WPbBaO$_6$ (space group P312)
functional: DFT (PBEsol)
calculated E$_g$ (direct): 1.427 eV